DFT results

UMn₂ [Imma, No. 74] by GGA-PBEsol -> computed band gap 0.00 eV [experimental value: UMn2 (MgCu2 type, Fd-3m): band gap 0 eV (metallic, no gap)]
NbPd [P2/m, No. 10] by SCAN -> density of states within about 0.2 eV of the Fermi level 0.649 states/eV per atom
C₄H₅F₂NO₂ [P2₁/c, No. 14], at 3 GPa by HSE06+D3(BJ) -> computed band gap 7.23 eV
SrPtAg4 [P-6m2] by GGA-PBEsol -> density of states within about 0.2 eV of the Fermi level 0.298 states/eV per atom